{"compound": "monoclinic HfO₂", "space_group": "P2₁/c, monoclinic", "system": "pair made of a Mg substitutional on Hf and a Si substitutional on Hf, charge -1, spin 1/2, about C1 symmetry, nucleus: O with 1 Si at 1.83 Å and 2 Hf at 2.10 to 2.11 Å, 2.47 Å from the atom with the most spin", "method": "HSE", "remark": "this charge is never the stable one", "principal ¹⁷O hyperfine value (smallest in size) [MHz]": 0.01, "principal ¹⁷O hyperfine value (middle in size) [MHz]": 0.07, "principal ¹⁷O hyperfine value (largest in size) [MHz]": -9.78, "core-polarization part of the isotropic ¹⁷O hyperfine coupling [MHz]": 2.45}
{"compound": "theta-Al₂O₃", "system": "pair made of a Mg substitutional on Al and a Mg substitutional on Al, charge 0, spin 1, on the Al site with 6 O at a mean 1.93 Å and the Al site with 6 O at a mean 1.93 Å, about Ci symmetry, nucleus: O with 3 Al at 1.76 to 1.89 Å, 2.95 Å from the atom with the most spin, mean of 2 alike", "method": "HSE", "principal ¹⁷O hyperfine value (smallest in size) [MHz]": 0.11, "principal ¹⁷O hyperfine value (middle in size) [MHz]": 0.12, "principal ¹⁷O hyperfine value (largest in size) [MHz]": -7.73, "core-polarization part of the isotropic ¹⁷O hyperfine coupling [MHz]": 2.06}
{"compound": "bixbyite In2O3", "space_group": "Ia-3", "system": "Ga on In's site next to Mg on In's site, charge 0, spin 1/2, on the In site with 6 O at a mean 2.18 Å and the In site with 6 O at a mean 2.19 Å, about C1 symmetry, nucleus: O with 1 Ga at 2.15 Å, 1 Mg at 2.15 Å and 1 In at 2.33 Å, with the most spin", "method": "HSE", "remark": "a lower, rearranged state exists", "principal ¹⁷O hyperfine value (smallest in size) [MHz]": 64.5, "principal ¹⁷O hyperfine value (middle in size) [MHz]": 67.1, "principal ¹⁷O hyperfine value (largest in size) [MHz]": -279, "core-polarization part of the isotropic ¹⁷O hyperfine coupling [MHz]": 99.9}
{"compound": "HfSiO4", "space_group": "I41/amd", "system": "Al on Si's site next to B on Si's site, charge -1, spin 1/2, about Cs symmetry, nucleus: O with 1 B at 1.45 Å and 2 Hf at 2.13 to 2.25 Å, 2.5 Å from the atom with the most spin, mean of 2 alike", "method": "HSE", "principal ¹⁷O hyperfine value (smallest in size) [MHz]": 3.96, "principal ¹⁷O hyperfine value (middle in size) [MHz]": 4.20, "principal ¹⁷O hyperfine value (largest in size) [MHz]": -19.5, "core-polarization part of the isotropic ¹⁷O hyperfine coupling [MHz]": 6.39}